First-principles data

* Co2Sn3Si (Pn-3m): LDA volume 17.0 Å³/atom
* SrZnO2 (Pnma): PBEsol static dielectric constant 14.1
* TaSi2C3 (P3m1): PET-OMat-S (machine-learned potential) lowest optical phonon at the zone centre (negative if imaginary) 111.0 cm⁻¹
* Cs2SrCaBr6 (Fm-3m): HSE06 volume 40.3 Å³/atom